Calculated properties

Compound	Space group	System	Functional	Remark	Result
PdPu	Pnma	-	PBEsol+SOC	-	density of electronic states g(E) within roughly 0.2 eV on either side of the Fermi level 3.071 states/eV per atom; largest local magnetic moment (spin contribution) 4.783 Bohr magnetons; maximum magnitude of the site-projected orbital moment 2.788 Bohr magnetons
GaB3N2P2	-	sheet, +2% uniaxial strain in its plane, at right angles to a shortest lattice vector	HSEsol	-	calculated electronic band gap 2.49 eV
FeSi5	I4/mcm	biaxial ε_∥ = -2%, (001) plane	DFT (r2SCAN)	-	calculated electronic band gap 0.00 eV
Ni6Pd	R-3m	-	r²SCAN-L	-	magnetic moment 0.62 Bohr magnetons per atom
elemental fluorine	I-43m	-	rev-vdW-DF2	-	calculated electronic band gap 2.25 eV
TlLiKAs	R3m	-	DFT-PBEsol	without LO-TO splitting	ω_max(Γ) 391 cm-1
KSbTe2	R3m	-	hybrid DFT (HSE06)	-	calculated minimum direct band gap 1.727 eV; orientationally averaged effective hole mass (harmonic average) 0.762 m_0
Co7V3	C2/m	biaxial ε_∥ = +0.5%, (100) plane	PET-OMAD-S (machine-learned potential)	-	volume per atom 10.7 Å^3/atom
Mo15Ru	Pm-3m	-	DFT (r2SCAN)	-	volumetric mass density 10.27 g/cm³; average nearest-neighbor distance 2.714 Å; length of lattice vector a 6.291 Å; average distance from the Mo site to the atoms in its nearest-neighbour shell 2.844 Å
Ni2PtTiSi4	Pm	ε_[001] = -3%, uniaxial	DFT-PBEsol	-	density of electronic states g(E) within roughly 0.2 eV on either side of the Fermi level 0.575 states/eV per atom
SnCdSTe	Cm	P = 3 GPa	DFT-PBEsol	-	length of lattice vector a 13.97 Å; unit-cell parameter b 8.187 Å; lattice constant c 8.105 Å; volumetric mass density 6.790 g/cm³; average nearest-neighbor distance 2.794 Å; d_min(S–first shell) 2.676 Å
GaSr2P2O8F2	P21/c	biaxial ε_∥ = -0.75%, (001) plane	PET-OMAD-S+D3(BJ) (machine-learned potential)	without LO-TO splitting	ω_max(Γ) 1055 cm-1
Ni3PtFe3Mn	Cm	under +3.6% shear between [010] and [001]	hybrid DFT (HSE06)	not the ground state	magnetic moment 2.01 Bohr magnetons per atom
AuAgPt3	P1	-	DFT-PBEsol	-	volume per atom 15.6 Å^3/atom
ScTiBr6	R-3	-	PBEsol+DMFT	-	largest local d moment surviving at long times in the paramagnet 1.003 Bohr magnetons; maximum equal-time d-shell moment 1.442 Bohr magnetons
NiPtCo2	Pmma	P = 4 GPa	EAM (force field)	-	volume per atom 11.6 Å^3/atom